{"compound": "Y2Ru2SnC", "space_group": "Immm", "method": "r2SCAN meta-GGA", "E_form [eV per atom]": -0.5}
{"compound": "B4LiMo4", "space_group": "#115", "method": "r²SCAN+rVV10", "E_form [eV per atom]": -0.4}
{"compound": "neptunium(VI) oxide (NpO3)", "space_group": "#140", "method": "HSE06 hybrid DFT", "E_form [eV per atom]": -2.9}
{"compound": "O2Pb3Se", "space_group": "#8", "method": "r2SCAN meta-GGA", "E_form [eV per atom]": -1.0}
{"compound": "LuTe2Tl", "space_group": "#164", "method": "r²SCAN+rVV10", "E_form [eV per atom]": -1.1}
{"compound": "NaLuO2", "space_group": "I41/amd", "method": "r2SCAN meta-GGA", "E_form [eV per atom]": -3.0}
{"compound": "Bi2CuS4Tl", "space_group": "#10", "method": "r2SCAN meta-GGA", "E_form [eV per atom]": -0.4}
{"compound": "Cu2InP2Y", "space_group": "#164", "method": "r2SCAN meta-GGA", "E_form [eV per atom]": -0.6}